Calculated properties

[EAM (force field)] Co₆Pd (C2/m) (remark: without LO-TO splitting): ω_max(Γ) = 291 cm-1
[GGA-PBEsol] AlW₂V₃ (P4/mmm) (remark: without LO-TO splitting): ω_max(Γ) = 354 cm-1
[SevenNet-0 (machine-learned potential)] Bi2VAlO6 (P4/mmm) (remark: without LO-TO splitting): ω_max(Γ) = 664 cm-1
[PET-OMAD-S+D3(BJ) (machine-learned potential)] AgH₄WNSe₄ (I4̄) (remark: without LO-TO splitting): ω_max(Γ) = 3206 cm-1
[rVV10] C26H26Cl2N2S3 (P-1) (remark: without LO-TO splitting): ω_max(Γ) = 3130 cm-1
[PET-OMat-S (machine-learned potential)] Pt₃Pd₉Hf₂Sc₂ (Cm) (remark: without LO-TO splitting): ω_max(Γ) = 217 cm-1
[SevenNet-l3i5 (machine-learned potential)] KHg2PSe4 (I222) (remark: doubtful: it relaxed to a cell whose proportions differ from the given one's by over 8%; without LO-TO splitting): ω_max(Γ) = 401 cm-1
[SevenNet-l3i5 (machine-learned potential)] Y₂Se₃ (yttrium(III) selenide) (R3̄) (remark: without LO-TO splitting): ω_max(Γ) = 213 cm-1